Simulation summary

| crystal | system | functional | remark | Ru 3d5/2 core-level binding energy relative to E_F (calibrated against one experimental peak) [eV] | ruthenium 3d5/2 core-electron binding energy shift (ΔCEBE) from the same level in the substrate [eV] |
|---|---|---|---|---|---|
| Ru(0001)-p(2×2)-O (θ = 1/4, hcp sites) | surface Ru atom (bonded to O and 9 Ru, and to 2 Si of the adsorbate; 1.2 Å below the adsorbate-free surface's top heavy atom) beside reacted Si2H6 (split into 2 × SiH2 (on O and Ru) and 2 × H (on Ru)), surface coverage 0.99 nm⁻² | PBEsol ΔSCF on r²SCAN+rVV10 geometries | its lab check passed, but had no case like this; other products may be lower | 279.93 | -0.06 |